cubic Y2O3, point defect Ti_{i} by HSE (remark: this charge state isn't settled) => Ti–O nearest-neighbour bond length for charge +4 1.80 Å, Ti–O nearest-neighbour bond length for charge +3 1.99 Å, Ti–O nearest-neighbour bond length for charge +2 2.18 Å, Ti–O nearest-neighbour bond length for charge +1 2.26 Å, Ti–O nearest-neighbour bond length for charge -1 2.21 Å
ordered Hf0.5Zr0.5O2 (P21), point defect Ti_{Hf}, alloy with ordered site occupancies by r²SCAN => Ti–O nearest-neighbour bond length for charge -1 2.00 Å, off-centre displacement of the Ti atom at charge -1 0.07 Å, Ti–O nearest-neighbour bond length for charge -2 2.12 Å, off-centre displacement of the Ti atom at charge -2 0.06 Å
Y3Al5O12 garnet, point defect Ti_{Y} by DD-RSH-CAM => Ti–O nearest-neighbour bond length for charge +1 1.96 Å, off-centre displacement of the Ti atom at charge +1 0.52 Å, Ti–O nearest-neighbour bond length for charge 0 2.16 Å, off-centre displacement of the Ti atom at charge 0 0.01 Å, Ti–O nearest-neighbour bond length for charge -1 2.30 Å, off-centre displacement of the Ti atom at charge -1 0.01 Å
ZnInGaO4 (R3m), point defect Ti_{Zn} by r²SCAN => Ti–O nearest-neighbour bond length for charge +2 1.86 Å, off-centre displacement of the Ti atom at charge +2 0.06 Å, Ti–O nearest-neighbour bond length for charge +1 1.91 Å, off-centre displacement of the Ti atom at charge +1 0.13 Å
ferroelectric LiTaO3 (R3c), Ti on Li's site by DD-RSH-CAM => Ti–O nearest-neighbour bond length for charge +3 1.90 Å, off-centre displacement of the Ti atom at charge +3 0.16 Å, Ti–O nearest-neighbour bond length for charge +2 2.01 Å, off-centre displacement of the Ti atom at charge +2 0.18 Å, Ti–O nearest-neighbour bond length for charge +1 2.11 Å, off-centre displacement of the Ti atom at charge +1 0.22 Å
tetragonal ZrO2, point defect Ti_{Zr} by DD-RSH-CAM (remark: this charge state isn't settled) => Ti–O nearest-neighbour bond length for charge -2 2.18 Å, off-centre displacement of the Ti atom at charge -2 0.00 Å
HfSiO4 (I41/amd), Ti on Hf's site by HSE (remark: this charge state isn't settled) => Ti–O nearest-neighbour bond length for charge -2 2.11 Å, off-centre displacement of the Ti atom at charge -2 0.16 Å
ceria (CeO2) (Fm-3m), interstitial Ti by r²SCAN => Ti–O nearest-neighbour bond length for charge +2 2.21 Å